Computed values

We ran LDA on BrI₆Rb (C2/m, No. 12) (fixed CsBrI₆ cell) and found that its calculated minimum vertical band gap is 0.749 eV. We ran HSE06 on potassium scandium thallium chloride (K₂ScTlCl₆) (R3, No. 146) and found that its calculated minimum vertical band gap is 4.884 eV. When magnesium mercury sulfide (MgHg₂S₃) (Cc, No. 9) is calculated with CAM-B3LYP, the calculated minimum vertical band gap is 4.181 eV. When C6H6Se4 (P21) (at 2 GPa) is calculated with rVV10, the calculated minimum vertical band gap is 0.600 eV. We ran HISS on C₄H₅BrN₂O (P1̄, No. 2) (under an applied pressure of 3 GPa) and found that its calculated minimum vertical band gap is 5.118 eV. We ran AM05 on barium yttrium lithium sulfide (BaYLiS₃) (P2₁/m, No. 11) and found that its calculated minimum vertical band gap is 1.746 eV. When SSe₇Sn₃Ti (P3m1, No. 156) (+0.75% biaxial strain parallel to (0001)) is calculated with LDA (remark: doubtful: the gap is so narrow that the bands may be crossed or inverted), the calculated minimum vertical band gap is 0.210 eV. We ran WC on HLiS (Pmc2₁, No. 26) and found that its calculated minimum vertical band gap is 3.267 eV. When RbCaRhF6 (F-43m) is calculated with MS2, the calculated minimum vertical band gap is 3.108 eV. We ran r2SCAN+SOC on AgGaS2 (P-4m2) and found that its calculated minimum vertical band gap is 1.097 eV. Experiment gives AgGaS2 (chalcopyrite, I-42d) a band gap of 2.55 eV. We ran LDA on ordered InSe₀.₅S₀.₅ (P6̄m2, No. 187) (+2% equibiaxial strain in (0001), other strain components zero) and found that its calculated minimum vertical band gap is 0.159 eV. We ran HSE06+D3 on C2Cl2FNS (P212121) (+2.4% biaxial strain in the (001) plane) and found that its calculated minimum vertical band gap is 5.263 eV, its strain energy per atom is 0.111 meV atom⁻¹ and its average in-plane stress (tensile positive) is 0.189 GPa. We ran HSE06 on ordered Mg₀.₁₂₅Cd₀.₈₇₅Te (I4̄2m, No. 121) and found that its calculated minimum vertical band gap is 1.716 eV. We ran r2SCAN0 on Al₂O₅Si (Pnnm, No. 58) and found that its calculated minimum vertical band gap is 7.930 eV. Measurements on Al2O5Si (Pnnm) find a band gap of 9.2 eV (andalusite, 300 K, normal-incidence specular reflectance). We ran HSEsol on I₄Rb₂S (I4/mmm, No. 139) and found that its calculated minimum vertical band gap is 2.588 eV and its hole effective mass (harmonic mean over directions) is 0.729 m_e. We ran DD-PBE0+SOC on CSe₂ (P4₂/mnm, No. 136) and found that its calculated minimum vertical band gap is 3.617 eV.